Calculated properties

PET-OMat-S (machine-learned potential) gives PtSeS (P3m1) (remark: doubtful: it includes the strain energy of another functional's geometry) an energy of mixing from PtS2 and PtSe2 in the P-3m1 structure of 17.89 meV/atom.